Calculated properties

Lu₂Si₂O₇(010) slab [P2₁/c], 15.9 Å slab by r2SCAN+rVV10 => CBM depth below vacuum 2.43 eV
MgCN₂(110) slab [I4̄2d], 15.8 Å slab by rev-vdW-DF2 (remark: doubtful: the cells may differ in a second way, such as a distortion that only some of them made, so their differences needn't come from the stated change) => CBM depth below vacuum 2.59 eV
Ga₅PAs₄(100) slab [Imm2], 4.0 Å slab by DFT-LDA => CBM depth below vacuum 3.90 eV
CuAlTe₂, 2D slab by r2SCAN meta-GGA => CBM depth below vacuum 3.32 eV